According to TPSSh, wurtzite cadmium(II) selenide (-1.5% uniaxial strain along [11-20]) has a computed direct gap Eg,dir of 1.356 eV. In the lab, unstrained CdSe (P63mc) shows a band gap of 1.7 eV (300 K). According to r²SCAN, Ti2ZrNi intermetallic (space group P4/mmm, No. 123) has an average volume per atom of 16.5 Å3/atom. At the GGA-PBEsol level, Mg3S2Se (space group Immm, No. 71) (remark: without LO-TO splitting) shows a highest optical phonon frequency at Γ of 281 cm^-1. According to HSE, the lithium cadmium tin telluride Li2CdSnTe4 (space group I-42m, No. 121) has an average volume per atom of 32.9 Å3/atom. According to HSE03, zinc monoselenide (ZnSe) (space group Fm-3m, No. 225) (+3% biaxial strain in the (001) plane, other dimensions held) has a computed band gap of 0.00 eV. When unstrained ZnSe (zincblende, F-43m) is measured, the band gap is 2.67 eV. At the GGA-PBEsol level, Zn4CdS3Te2 (space group R3m, No. 160) (at 2 GPa) shows an average volume per atom of 22.9 Å3/atom. According to HSEsol, K2NaBi intermetallic (space group F-43m, No. 216) (on the lattice of K2NaSb) has a computed direct gap Eg,dir of 0.663 eV. At the PET-MAD-S 1.6 (machine-learned potential) level, the indium gallium aluminum phosphide In3GaAlP5 (space group R3m, No. 160) (on the lattice of In3GaAlAs5) shows a lowest optical-branch frequency at the BZ center (negative for an imaginary mode) of 44.84 cm^-1.